First-principles data

At the PBEsol on r²SCAN geometries level, interstitial Mg in amorphous TiN (largest-void insertion with ionic relaxation, mean of the per-site values) (remark: not checked against measurements; a learned potential made the glass; an estimate, as the glass settled further at some sites) shows a solution energy referenced to bulk Mg of -0.08 eV.
At the optB86b-vdW on r²SCAN geometries level, the point defect Na_Mo in trimolybdenum silicide (Mo₃Si) (Pm3̄n, #223) (remark: not checked against measurements) shows a heat of solution of sodium (references: bulk Na and bulk Mo) of 3.28 eV.